Computed values

LDA predicts that the point defect H(i)^0 in MgC4H4O4 (C2, #5) (simulation box of 26 atoms) has a total spin magnetic moment of the cell of 1 Bohr magnetons and a largest single-site spin moment (m_max) of 0.663 Bohr magnetons.